Computed values

Calculations on gaseous InF(NH2) (name: amidofluoroindium) with ωB97M-V//ωB97X-D3(BJ) yield an In 5s character of the excess-electron orbital in the relaxed anion of 46 %, a N 2p character of the excess-electron orbital in the relaxed anion of 20 %, an In 5p character of the excess-electron orbital in the relaxed anion of 19 %, a F 2p character of the excess-electron orbital in the relaxed anion of 6 %, a proportion of the added electron's orbital lying outside the occupied shells of the free atoms at the optimized anion geometry of 5 % and an excess-electron orbital RMS radius (optimised anion) of 2.0 Å.

With ωB97M-V//ωB97X-D3(BJ), we obtain for gaseous InF(NH2)2 (name: diamidofluoroindium) an In 5s character of the excess-electron orbital in the relaxed anion of 34 %, an In 5p character of the excess-electron orbital in the relaxed anion of 28 %, a N 2p character of the excess-electron orbital in the relaxed anion of 20 %, a F 2p character of the excess-electron orbital in the relaxed anion of 4 %, a proportion of the added electron's orbital lying outside the occupied shells of the free atoms at the optimized anion geometry of 9 % and an excess-electron orbital RMS radius (optimised anion) of 2.1 Å.

With ωB97M-V//ωB97X-D3(BJ), we obtain for gaseous InMe(O2CH) (name: (formato)(methyl)indium) an In 5s character of the excess-electron orbital in the relaxed anion of 33 %, an In 5p character of the excess-electron orbital in the relaxed anion of 29 %, a C 2p character of the excess-electron orbital in the relaxed anion of 25 %, a proportion of the added electron's orbital lying outside the occupied shells of the free atoms at the optimized anion geometry of 4 % and an excess-electron orbital RMS radius (optimised anion) of 2.2 Å.

Calculations on gaseous InEtCl (name: chloro(ethyl)indium) with ωB97M-V//ωB97X-D3(BJ) yield an In 5s character of the excess-electron orbital in the relaxed anion of 28 %, a C 2p character of the excess-electron orbital in the relaxed anion of 27 %, an In 5p character of the excess-electron orbital in the relaxed anion of 27 %, a Cl 3p character of the excess-electron orbital in the relaxed anion of 5 %, a H 1s character of the excess-electron orbital in the relaxed anion of 4 % and a proportion of the added electron's orbital lying outside the occupied shells of the free atoms at the optimized anion geometry of 5 %.